First-principles data

According to PBE+D3(BJ), TaWS3Se (space group C2/m) has a mean interlayer d-spacing of 6.101 Å.
According to PBE+D3(BJ), Mo2S3Se (space group C2/m) has a mean interlayer d-spacing of 6.133 Å.
At the r²SCAN+D3(BJ) level, SnGeS2Se2 (space group C2/m) shows a mean interlayer d-spacing of 6.143 Å.
According to r²SCAN+D3(BJ), MoSSe (space group Cm) has a mean interlayer d-spacing of 6.347 Å.
At the rVV10 level, PdTaNbSe6 (space group Cm) shows a mean interlayer d-spacing of 6.253 Å.
At the PBE+D3(BJ) level, BiSbSe2Te (space group C2/m) shows a mean interlayer d-spacing of 9.607 Å.
According to r²SCAN+D3(BJ), Sn2AsPCl2 (space group Pm) has a mean interlayer d-spacing of 6.388 Å.
According to PBE+D3(BJ), WMoS2Se2 (space group Pm) has a mean interlayer d-spacing of 6.157 Å.
At the r²SCAN+D3(BJ) level, Mo2SSe2Te (space group P2_1/m) shows a mean interlayer d-spacing of 6.766 Å.
According to PBE+D3(BJ), VPtSe2Te2 (space group Cm) has a mean interlayer d-spacing of 5.679 Å.
According to PBE+D3(BJ), TaHfSe4 (space group P2/m) has a mean interlayer d-spacing of 6.088 Å.
At the r²SCAN+D3(BJ) level, Sn2PtSSe5 (space group Cm) shows a mean interlayer d-spacing of 6.066 Å.
At the PBE+D3(BJ) level, HfTiN2Cl2 (space group P21/m) shows a mean interlayer d-spacing of 7.910 Å.
According to rev-vdW-DF2, NiPO3 (space group C2/m) (remark: not the ground state) has a mean interlayer d-spacing of 5.147 Å.
At the PBE+D3(BJ) level, GaB3N3As (space group Cm) shows a mean interlayer d-spacing of 6.638 Å.
At the PBE+D3(BJ) level, W2S3Se (space group Cm) shows a mean interlayer d-spacing of 6.150 Å.
According to PBE+D3(BJ), Bi2Sb2SeTe5 (space group C2/m) has a mean interlayer d-spacing of 9.945 Å.
According to PBE+D3(BJ), SnGeSe4 (space group C2/m) has a mean interlayer d-spacing of 5.941 Å.
At the PBE+D3(BJ) level, NbMoS4 (space group C2/m) shows a mean interlayer d-spacing of 5.936 Å.
According to r²SCAN+D3(BJ), Pt2SSe3 (space group Cm) has a mean interlayer d-spacing of 5.220 Å.
According to rev-vdW-DF2, CdFeCl4 (space group C2/m) has a mean interlayer d-spacing of 5.757 Å.
At the PBE+D3(BJ) level, Ga2TeSe (space group Cm) shows a mean interlayer d-spacing of 7.184 Å.
According to PBE+D3(BJ), Cd2ZnCl6 (space group C2/m) has a mean interlayer d-spacing of 5.824 Å.
According to PBE+D3(BJ), Hf2ZrS6 (space group C2/m) has a mean interlayer d-spacing of 5.742 Å.